DFT results

1. CuGaSeTe (space group Cc, monoclinic), (010) facet, 4.2 Å film: GGA-PBE surface energy 0.24 J/m2
2. hexagonal InN, (11-20) facet, 7.1 Å film: PET-MAD-S 1.6+D3(BJ) (machine-learned potential) surface energy 1.65 J/m2